First-principles data

formula, system, method, remark, classical hole capture barrier at charge +1 from the configuration coordinate diagram [eV], "Marcus hole-capture barrier, q = +1 [eV]"
baddeleyite-type hafnium oxide, "Fe_Hf defect, net spin 6 μB at charge +2 and 5 μB at charge +1", r2SCAN meta-GGA, "the same atoms are lower as another defect; the spin is unsure; one charge would lose its carrier to a band; the host also self-traps holes; from an extrapolated curve; such barriers missed their lab check, and real ones can be far lower", 0.31, 0.31